First-principles data

According to r²SCAN, Ni incorporated on the Li sublattice in β-LiPb (x_Ni = 6.25%) has a density of states within about 0.4 eV of the Fermi level of 0.354 states/eV per atom. According to r²SCAN, the (010) facet of Ag2Te3 (silver telluride) in Immm, orthorhombic (8.7-Å-thick slab) has a density of states within about 0.2 eV of the Fermi level of 0.286 states/eV per atom. At the rVV10 level, In incorporated on the Sn sublattice in Ni2SnAs (nickel tin arsenide) in Pmmn, orthorhombic (1 out of 8) shows a density of states within about 0.4 eV of the Fermi level of 0.528 states/eV per atom. According to r2SCAN-L, Sn incorporated on the Ga sublattice (next to 1 As and 3 Sb) in AsGa2Sb in Pmn21, orthorhombic (1 out of 16) (remark: doubtful: it includes the strain energy of another functional's geometry) has a substitution energy of 1.24 eV. At the SOGGA level, a neutral O self-interstitial in PbZrO3 (lead zirconium oxide) in Imma, orthorhombic (supercell of 30 atoms) shows a net spin moment of the cell of 2 μB and a largest spin moment on one atom of 0.915 μB. At the PET-MAD-S 1.6 (machine-learned potential) level, RbK2P (rubidium potassium phosphide) in Fm-3m, cubic shows a volume of 31.9 Å³ per atom. At the r2SCAN+SOC level, the (010) surface of AgCdInSe3 in Cm (8.5 Å film) (remark: doubtful: it includes the strain energy of another functional's geometry) shows a surface energy of 0.32 J/m². At the r²SCAN level, the intermetallic TaPtAl(110) surface in F-43m, cubic (6.4-Å-thick slab) shows a mean distance to the nearest neighbour of 2.535 Å, a distance between the film's outermost nuclei of 4.205 Å and a shortest distance between two atoms of 2.467 Å. At the GGA-PBEsol level, Ta3V3FeIr in R3 shows a volume of 14.5 Å³ per atom. At the vdW-DF2 level, the (001) facet of TaMoSi (tantalum molybdenum silicide) in Pnma, orthorhombic (8.0-Å-thick slab) shows a density of states within about 0.2 eV of the Fermi level of 0.805 states/eV per atom. At the r²SCAN level, AlAs3GaIn2P in Fmm2, orthorhombic shows a volume of 24.8 Å³ per atom. At the GGA-PBEsol level, the intermetallic VGa3(100) surface in I4/mmm, tetragonal (3.7-Å-thick slab) shows a surface energy of 1.67 J/m². According to r2SCAN+D3(BJ), a neutral W self-interstitial in S5Se5Ta2W3 in Cm, monoclinic (supercell of 30 atoms) has a largest shift of a host atom of 0.104 Å. According to GGA-PBEsol, the Al4AsGaSb4(100) surface in Imm2, orthorhombic (6.4-Å-thick slab) has a calculated band gap of 0.00 eV. According to r²SCAN, Ca2CoNaN (calcium cobalt sodium nitride) in P4/mmm, tetragonal has a density of states within about 0.4 eV of the Fermi level of 0.498 states/eV per atom. According to HSEsol, the intermetallic PtPd3(11-20) surface in P-6m2, hexagonal (4.1-Å-thick slab) has a density of states within about 0.2 eV of the Fermi level of 1.227 states/eV per atom. At the HSE level, the (10-10) surface of AuCu in R-3m (12.2 Å film) shows a density of states within about 0.2 eV of the Fermi level of 0.235 states/eV per atom. According to SCAN+rVV10, the (11-20) facet of LaAuO (lanthanum gold oxide) in R-3m, rhombohedral (6.1-Å-thick slab) has an electron affinity of 2.57 eV. At the PBEsol+D3(BJ) level, Sb incorporated on the Te sublattice in CuZn2GaTe4 (copper zinc gallium telluride) in I-42m, tetragonal (1 out of 16) (remark: doubtful: it includes the strain energy of another functional's geometry) shows a substitution energy of 1.04 eV. According to GGA-PBEsol, Zn substituting for Pd (site 1 of 3) in Sr2Pd4CuGa3 in P-4m2 (6.25% Zn) has a density of states within about 0.4 eV of the Fermi level of 0.478 states/eV per atom. According to GGA-PBEsol, the (110) facet of BaGa2Ge2 (barium gallium germanide) in Cmcm, orthorhombic (12.2-Å-thick slab) has a density of states within about 0.2 eV of the Fermi level of 0.279 states/eV per atom. At the HISS level, the intermetallic Co3Ni2Ag(11-20) surface in P-6m2, hexagonal (3.8-Å-thick slab) (remark: doubtful: the cells may be in different spin or electronic states, so their differences needn't come from the stated change) shows a net magnetic moment of 1.29 μB per atom. According to GGA-PBEsol, La2CoSi (lanthanum cobalt silicide) in R3m, rhombohedral has a density of states within about 0.2 eV of the Fermi level of 1.039 states/eV per atom, a mean Fermi velocity of 2.209 10⁵ m/s, an elastic constant C11 of 44.39 GPa, an elastic constant C12 of 52.32 GPa, an elastic constant C13 of 11.54 GPa and an elastic constant C33 of 40.89 GPa. According to GGA-PBEsol, Pd substituting for Ru in RuAl5 in I4/mcm (1 in 8) has a density of states within about 0.4 eV of the Fermi level of 0.418 states/eV per atom. According to HSEsol, a 2D sheet of TiSnPtS6 (titanium tin platinum sulfide) in R3, rhombohedral (4L) has a hole mass (harmonic mean over directions) of 3.094 m_e. According to r2SCAN+D3(BJ), the (010) facet of ZnBi2F8 (zinc bismuth fluoride) in C2/m, monoclinic (3.7-Å-thick slab) has an electron affinity of 3.29 eV. At the HSE level, Rb6SeTe5 in P31m, trigonal (remark: doubtful: the cell and its end members may not have kept one structure) shows an energy of mixing from RbSe and RbTe in the P-62m structure of 2.199 meV/atom. At the BLYP level, Pb substituting for In (site 1 of 5) in Cu11In9 in P2/m (1 in 18) shows a density of states within about 0.4 eV of the Fermi level of 0.258 states/eV per atom. According to SevenNet-l3i5 (machine-learned potential), the (101) facet of AgAlSe2 (silver aluminum diselenide) in P42/m, tetragonal (8.6-Å-thick slab) has a surface energy of 0.28 J/m². At the GGA-PBEsol level, Ga incorporated on the Si sublattice in Mn5Si3-type Si3Zr5 in P63/mcm, hexagonal (1 out of 12) shows a density of states within about 0.4 eV of the Fermi level of 0.520 states/eV per atom. According to HSE, Li incorporated on the Ga sublattice in intermetallic Sc6InGa in P4/mmm, tetragonal (1 out of 4) has a density of states within about 0.4 eV of the Fermi level of 1.103 states/eV per atom. According to r²SCAN, a (10-10)-cut slab of MgSc2SnO6 (magnesium scandium tin oxide) (slab thickness of about 9 Å, surface indexed in the ordered cell) has an ionization potential of 5.53 eV.